crystal & space group & functional & remark & total magnetic moment per atom [μ_B/atom] \\
\hline
Y$_{8}$Ti$_{4}$Sn$_{3}$GeO$_{28}$ & P2/m & r2SCANh & - & 0.0 \\
CuC$_{3}$N$_{7}$H$_{2}$ & P2$_{1}$/c & r2SCAN+rVV10 & - & 0.0 \\
Tm4Rh7Ge6 & Im-3m & r²SCAN & 4f moments left out & 0.0 \\
Lu$_{2}$IrIn & Fm$\bar{3}$m & r²SCAN & - & 0.0 \\
PbBi$_{4}$S$_{7}$ & Cm & r2SCAN+rVV10 & - & 0.0 \\
Nb$_{4}$CuSi & P4/mcc & r2SCAN+rVV10 & - & 0.0 \\
reidite (ZrSiO4) & I41/a & HSE & - & 0.0 \\
Hf$_{3}$Al$_{4}$C$_{6}$ & R$\bar{3}$m & GGA-PBEsol & - & 0.0 \\
Na15Sn4 & I-43d & r²SCAN & - & 0.0 \\
CdSc$_{2}$Se$_{4}$ & Fd$\bar{3}$m & r²SCAN & - & 0.0 \\
ZnMo$_{8}$O$_{10}$ & I4$_{1}$md & r2SCAN+rVV10 & - & 0.0 \\
Ti$_{2}$Zn$_{2}$In & Cmmm & r2SCAN+rVV10 & the magnetic order is undecided & 0.0 \\